compound  symmetry  case  theory  remark  result
MoF6 adsorbed on Mo(110) precovered with 10.7 Si per nm²  -  1.12 nm² cell  rev-vdW-DF2  the surface itself rearranges  shortest bond from adsorbate F to surface Si 1.68 Å; longest Mo-F bond length within the adsorbate 2.31 Å
zinc-blende GaAs  F-43m  Fe on Ga's site, neutral, 5 unpaired electrons, 1e20 defects/cm³  HSE06 (partly with r²SCAN force constants) + T-matrix and Boltzmann transport  the same calculation in r2SCAN missed its lab check; leaves out scattering by the defect's spin or reorientation; the change in the bonds probably reaches beyond the atoms calculated  lattice thermal conductivity at 300 K (free paths limited by boundaries to 20 nm) 6.84 W/(m K); lattice thermal conductivity at 300 K (free paths limited by boundaries to 100 nm) 14.8 W/(m K); lattice thermal conductivity at 300 K (free paths limited by boundaries to 1000 nm) 27.0 W/(m K)
Ni3Si (trinickel silicide)  Pm-3m, No. 221  off-center N on the Si site  LAK + defect scattering theory  not checked against measurements; another form has nearly the same energy  residual resistivity in the dilute limit 54.1 μΩ cm per at.%
gas-phase dissociative ionization e⁻ + AlMeBr → AlBr⁺ + CH3 + 2 e⁻  -  -  CCSD(T)//ωB97X-D3(BJ)  not checked against measurements  thermochemical threshold energy at 0 K 10.50 eV
Al substituting for Si at the coincidence interface of C54 TiSi2(001) with Ru(0001)  -  solute areal density 1/(0.79 nm²), lattice-matched with 1:3 surface cells at a relative rotation of 29.9°, Ru lattice strained 2% and 1.4%, lattice parameters ordered a < b < c  DFT-r2SCAN  this method missed its lab check; an idealized interface, with no sites tried inside the Ru; the conductor would break within itself first  Rice-Wang change in the work of separation per solute atom (negative if embrittling) (solute on the TiSi2 fracture surface) -0.44 eV; change in the work of separation per area (solute on the TiSi2 fracture surface) -0.09 J/m²
H-covered Ge0.875Sn0.125(001)-2×1, strained to the lattice of Ge (−1.9%)  -  reaction H* + H* → H2(g) (recombinative desorption) at neighbouring atoms of two dimers in one row (Ge-H and Ge-H), 2.56 nm² cell  transition-state theory on rev-vdW-DF2//r²SCAN+rVV10  r2SCAN+rVV10 missed its lab check on barriers; one random arrangement of the alloy  log10 of the rate constant of crossing the barrier in s⁻¹ (300 °C) 3.9; log10 of the rate constant of crossing the barrier in s⁻¹ (400 °C) 5.3; log10 of the rate constant of crossing the barrier in s⁻¹ (500 °C) 6.4
amorphous In-Ga-Zn oxide (In:Ga:Zn = 2:1:1)  -  O atom (bonded to 2 In and 2 Zn at 1.94 to 2.20 Å), defect-free, quenched sample 6  HSE06 on r²SCAN geometries  such values missed their lab check; a learned potential made the glass  quadrupole coupling C_Q of ¹⁷O -0.94 MHz
(100)-oriented Si0.5Ge0.5 in the 2×1 dimer reconstruction with one chemisorbed H at every dimer atom  -  O atom (bonded to O, and to Si of the surface; one of 2 alike) of intact adsorbed O3, adsorbed at an areal density of 0.82/nm²  r²SCAN on r²SCAN+rVV10 geometries  one random arrangement of the alloy; at best metastable, as a reacted form is lower; a bond of the surface opens; less sure, as electrons probably drifted into a level that the hole pulls down  Bader charge of O (with the core hole, counting its charge) -0.48 e; adsorbate's gain of Bader electrons with the core hole (which overstates the charge transfer) 0.41
interstitial H near the interface of pseudomorphic Si0.75Ge0.25 on Si(001)  -  8.3 Å into the Si0.75Ge0.25 from interface 1, bonded to 2 Si at charge +1, bonded to 1 Si at charge -1  HISS  one site in one model; the same calculation in HSE06 missed its lab check  effective correlation energy U (charge 0) -0.48 eV
gas-phase reaction AlMe2(NHiPr) → AlMe2(NH2) + propene  -  -  CCSD(T)//PBE0-D3(BJ)  not checked against measurements  reaction enthalpy at 298 K 60.8 kJ/mol
wz-Al0.75Sc0.25N with a cation-site B concentration of 8.33%  -  (0001) film, -3% biaxial strain, Al32Sc12B4N48 SQS cell, homogeneous polarization switching via the h-BN-like structure  r²SCAN+rVV10  -  spontaneous polarization (half the charge switched along c) 137.0 μC/cm²; mean travel of the anions relative to the cations 1.246 Å; effective charge of an anion over its travel -2.93 e
L12 Al3Lu  -  -  DFT-PBEsol  not checked against measurements  ballistic conductance per area (across the (001) plane) 0.602 ×10¹⁵ S/m²; ballistic conductance per area (across the (110) plane) 0.598 ×10¹⁵ S/m²; ballistic conductance per area (across the (111) plane) 0.574 ×10¹⁵ S/m²; ballistic conductance per area (mean over all planes) 0.595 ×10¹⁵ S/m²
amorphous InGaZnO4 of low density (4.75 g/cm³)  -  O atom (bonded to 2 In, 1 Ga and 1 Zn; 3.23 Å from the defect) at an O vacancy (charge 0; the missing O was bonded to 2 Ga and 1 Zn; nearest metals Ga at 2.1 Å, Ga at 2.4 Å, Zn at 2.6 Å, In at 3.6 Å and In at 3.6 Å)  HSE06 on r²SCAN geometries  such values missed their lab check; a learned potential made the glass  quadrupole coupling C_Q of ¹⁷O -2.69 MHz
C2H2 on clean Ir(111)  -  adsorbed as the whole molecule, 0.98 per square nanometre  rev-vdW-DF2  -  shortest bond from adsorbate C to surface Ir 2.03 Å
WCl5 + SH dissociation channel of the isolated WCl5(SH) molecule  -  -  ωB97M-V//ωB97X-D3(BJ)  not checked against measurements; far from the other functionals  bond dissociation energy at 0 K 1.12 eV
α-In2Se3 monolayer  -  at -2% biaxial strain, in a form with sixfold metals and the middle anion centred (AbCaB), on the polar form's lattice  DFT-PBEsol  not checked against measurements  energy relative to the polar form -3.04 meV per 5-atom cell
rhombohedral germanium monotelluride  -  arsenic substituting for tellurium  DFT-HSE06  this method missed its lab check  highest stable charge 0.00 e; lowest stable charge -1 e
zinc-blende InP  F-43m  Sn on P's site, charge -1, no free-carrier scattering, 1e20 defects/cm³  r²SCAN + T-matrix and Boltzmann transport  this method missed its lab check on dopants that give free carriers  lattice thermal conductivity at 300 K (with only the defect's mass change) 34.0 W/(m K)
amorphous SiO2 with 4.1 OH per nm²  -  band of the Si-O stretch of O bonded to Hf and Si (mixed with the symmetric Hf-O stretch of O bonded to Hf and Si; the higher in wavenumber of 2 such; one mode per cell) at the reacting site after the step O-H* + O-HfCl3* → (O)2HfCl2* + HCl (earlier: HfCl4 binds at O-H and loses Cl as HCl), 1.5 nm² cell  r²SCAN+rVV10  such values missed their lab check in r2SCAN+rVV10; one small patch, and a learned potential made the glass; the product may have lower forms  harmonic wavenumber 1076 cm-1; harmonic wavenumber with D in place of H 1075 cm-1
bare (110)-oriented tungsten surface  -  O atom (in C6H5CoO; bonded to C, and to 2 W of the surface) of reacted CoCp(CO)2 (split into C6H5CoO (on W) and CO (on W)), adsorbed at an areal density of 0.88/nm²  RPBE ΔSCF on r²SCAN+rVV10 geometries  not checked against measurements; other products may be lower  core-level O 1s binding-energy shift (relative to O bonded to C in gaseous CoCp(CO)2, after adding the adsorbate-free surface's work function) -2.91 eV
TiSi2  Cmcm  slip by [100] on (001), between atomic planes 1.78 Å apart, axes a < c < b  PBEsol on r²SCAN geometries  not checked against measurements  unstable stacking fault energy (also relaxed sideways) 1484 mJ/m²
the reaction Co(CO)3(NO)* → Co(CO)3* + NO* on Si-terminated CoSi2(111)  -  -  optB88-vdW//rev-vdW-DF2  this method puts whole depositions too far uphill  reaction energy (each species adsorbed separately) -1.27 eV
gaseous SiMe(vinyl)⁻  -  doublet, anion of: methyl(vinyl)silicon  ωB97X-D3(BJ)  -  Hirshfeld charge on the Si atom -0.30 e; Hirshfeld charge on the methyl ligand -0.27 e; Hirshfeld charge on the vinyl ligand -0.43 e; Hirshfeld spin population on the Si atom 0.65; Hirshfeld spin population on the methyl ligand 0.07; Hirshfeld spin population on the vinyl ligand 0.28
adsorbed RuF on Ru(0001) with preadsorbed Si at 15.7 atoms/nm²  -  surface cell area 1.02 nm²  rev-vdW-DF2  the layer is metastable  net Bader charge on the adsorbate -1.09 e; work function change on adsorption 0.45 eV; highest harmonic wavenumber of the adsorbate 603 cm-1